- ordered In0.6Al0.2Ga0.2As [Cm]: PBE0 (remark: doubtful: it includes the strain energy of another functional's geometry) ΔH_mix relative to In3Ga2As5 (Imm2) and In3Al2As5 (Imm2) 0.142 meV/atom